Y₃Si (R3̄m) by PET-OMat-S (machine-learned potential) -> lowest Γ-point phonon frequency excluding acoustic modes (imaginary reported as negative) 48.36 cm^-1
calcium subnitride (Ca₂N) (R3̄m) by rVV10 (remark: without LO-TO splitting) -> maximum zone-center phonon frequency (no LO-TO splitting) 398 cm^-1